Calculated properties

PdSc6Sn2 (space group P-62m, hexagonal) by r2SCAN -> reflectance (450 nm) 42 %, reflectance (550 nm) 43 %, reflectance (633 nm) 38 %, reflectance (650 nm) 40 %